First-principles data

formula  space group  theory  ε$_{s}$
ZnAlAsS  R3m  r²SCAN  9.8
Ag$_{2}$Al$_{2}$S$_{3}$O  Pc  GGA-PBEsol  9.4